At the r2SCAN shifted to the HSE06 gap level, UP2O8I [C2/m] shows a calculated E_onset − Eg of 0.16 eV, a photon energy at which the direct absorption coefficient reaches 10 μm⁻¹ of 2.62 eV, a direct-transition absorption coefficient α(589 nm) of 0.17 per μm and an ideal solar cell efficiency η (thickness L = 0.5 μm, direct absorption) of 16.3 %.